First-principles data

tetragonal AgPt12Zn3 in P4/mmm / r2SCAN / color coordinate L* 86 / a* coordinate in CIELAB color space -1 / CIELAB yellow-blue coordinate b* 6 / colour coordinate C* (CIELAB) 6
orthorhombic BaPuRhS3 in Cmcm / r2SCAN / occupied Pu 5f band center relative to the Fermi level -1.37 eV / 3p orbital population per S atom (occupied states) 4.7 / occupied S 3p band center relative to the Fermi level -3.65 eV
rhombohedral B2GeMgO6 in R-3 / r2SCAN / ΔE_f -2.48 eV atom⁻¹
NiAu5In4 in C2/m / r2SCAN / spectral width of the indefinite-permittivity range 0.00 eV / mean interband ε″ (800–2500 nm) 51
orthorhombic CrS6Y3 in Pnnm / HSE06 / computed band-gap energy 1.23 eV
Y4Ta2Ge3C3 in C2/c / r2SCAN / shortest Ta–C bond length 2.14 Å / shortest Y–C bond length 2.47 Å / nearest-neighbour Ge–Ge distance 2.62 Å
monoclinic Au2TiZn6 in C2/m / r2SCAN / reflectance at 450 nm 60 % / reflectance at 550 nm 64 % / reflectance at 633 nm 60 % / reflectance at 650 nm 60 %
Ba2Pd4GaSb3 in P-4m2 / r2SCAN / ω_p 4.06 eV / root mean square (RMS) electron velocity on the Fermi surface 5.19 ×10⁵ m/s / ρλ 16.4 ×10⁻¹⁶ Ω m² / plasma frequency along the direction where it is lowest 2.57 eV / ω_p,max 4.63 eV / ρλ product along the best axis 12.7 ×10⁻¹⁶ Ω m²
monoclinic AuLaSi3 in P2/m / r2SCAN / nearest-neighbour Si–Si distance 2.35 Å / shortest Au–Si bond length 2.45 Å / shortest La–Si bond length 3.09 Å
orthorhombic Al4Sc3 in Immm / r2SCAN / color coordinate L* 78 / a* coordinate in CIELAB color space -2 / CIELAB yellow-blue coordinate b* 7 / colour coordinate C* (CIELAB) 7
Na2UTiO6 in R3 / r2SCAN / second-order elastic constant C15 -6.8 GPa
monoclinic LaPS4 in P2_1/m / r²SCAN+rVV10 / hole DOS mass m_dh 4.9 m_e / effective density of states in the valence band at room temperature 2.7e+20 cm⁻³ / valence-band separation E_v1 − E_v2 0.04 eV
MnTi3Te6 in R-3 / HSE06 / computed band-gap energy 0.00 eV
tetragonal Fe4GaIr2Si in P-4m2 / r2SCAN / Fe-3d N(E_F) per eV per Fe atom 0.60 / Ir-5d N(E_F) per eV per Ir atom 0.47 / Ga-4s N(E_F) per eV per Ga atom 0.020 / Ga-4p N(E_F) per eV per Ga atom 0.17 / Si-3p N(E_F) per eV per Si atom 0.18
triclinic CrO8STi in P1 / r²SCAN shifted to the HSE06 gap / refractive index at 589 nm at 31° to the c axis 2.09 / index of refraction at 589 nm along a principal axis tilted 31° from a 2.12 / refractive index n for 589 nm light polarised nearly perpendicular to (010) 2.16
tetragonal CuNi3Sn4Sr2 in P-4m2 / r2SCAN / ρλ product along the least favorable axis 29.1 ×10⁻¹⁶ Ω m²